Zr2Nb3AlGeSi2 (space group Pnma) was studied in r2SCAN, where its density equals 6.59 g/cm3, its energy relative to the most stable decomposition products equals 21 meV per atom, its E_coh equals 6.05 eV atom⁻¹ and its total DOS at the Fermi energy equals 0.26 per eV per atom.
Within r²SCAN+D4, Al2Ge2Te5 (space group P-3m1) is found to have a density of 5.10 g/cm3 and an energy relative to the most stable decomposition products of 60 meV per atom.
Within r2SCAN, Ge1 Mn6 Si1 (space group P4/mmm, #123) is found to have a density of 7.19 g/cm3, an energy relative to the most stable decomposition products of 0 meV per atom, an E_coh of 3.71 eV atom⁻¹ and a total DOS at the Fermi energy of 0.43 per eV per atom.
Within r²SCAN+rVV10, Cs4 Ge1 Te4 (space group P4̄3n, #218) is found to have a density of 4.26 g/cm3, an energy relative to the most stable decomposition products of 9 meV per atom and an E_coh of 2.93 eV atom⁻¹.
Ge2 Li1 P3 Si1 (space group Pmc2₁, #26) was studied in r2SCAN, where its density equals 3.22 g/cm3, its energy relative to the most stable decomposition products equals -1 meV per atom and its E_coh equals 3.74 eV atom⁻¹.
NbI2 (space group I-4m2) was studied in optB86b-vdW, where its density equals 4.82 g/cm3, its energy relative to the most stable decomposition products equals 123 meV per atom and its total DOS at the Fermi energy equals 0.39 per eV per atom.
Within r2SCAN, Ag3 S4 Ta1 (space group P4̄3m, #215) is found to have a density of 4.67 g/cm3, an energy relative to the most stable decomposition products of -19 meV per atom and an E_coh of 4.10 eV atom⁻¹.
Ni1 O6 V2 (space group Pmc2₁, #26) was studied in r²SCAN+U, where its density equals 3.80 g/cm3.
C2 Cs1 O4 Rb1 (space group Pnma, #62) was studied in r²SCAN+rVV10, where its density equals 3.78 g/cm3, its energy relative to the most stable decomposition products equals 34 meV per atom and its E_coh equals 5.26 eV atom⁻¹.
Within r²SCAN+rVV10, Na1 Nb1 Sb1 Si1 (space group P4/nmm, #129) is found to have a density of 4.99 g/cm3, an E_coh of 4.26 eV atom⁻¹ and a total DOS at the Fermi energy of 0.493 per eV per atom.
Within r2SCAN, Li5Ta6Se12 (space group P-31m) is found to have a density of 7.90 g/cm3, an energy relative to the most stable decomposition products of 36 meV per atom, an E_coh of 4.84 eV atom⁻¹ and a total DOS at the Fermi energy of 0.20 per eV per atom.
Cs1 F6 V1 (space group R3̄, #148) was studied in r2SCAN, where its density equals 3.65 g/cm3, its energy relative to the most stable decomposition products equals -150 meV per atom and its E_coh equals 4.42 eV atom⁻¹.
As1 Ge1 Si4 (space group R3̄m, #166) was studied in r²SCAN+rVV10, where its density equals 3.49 g/cm3, its energy relative to the most stable decomposition products equals 61 meV per atom, its E_coh equals 4.38 eV atom⁻¹ and its total DOS at the Fermi energy equals 0.13 per eV per atom.
C5 Hg2 Ti6 (space group P6₃/mmc, #194) was studied in r²SCAN+rVV10, where its density equals 7.65 g/cm3, its energy relative to the most stable decomposition products equals 11 meV per atom, its E_coh equals 6.18 eV atom⁻¹ and its total DOS at the Fermi energy equals 0.32 per eV per atom.
Nb2VC3 (space group P4/nmm) was studied in PBEsol, where its density equals 7.29 g/cm3, its energy relative to the most stable decomposition products equals 85 meV per atom and its total DOS at the Fermi energy equals 0.44 per eV per atom.
Ga1 Hf1 Pt1 (space group P6̄2c, #190) was studied in r2SCAN, where its density equals 14.26 g/cm3, its energy relative to the most stable decomposition products equals -121 meV per atom, its E_coh equals 6.00 eV atom⁻¹ and its total DOS at the Fermi energy equals 0.34 per eV per atom.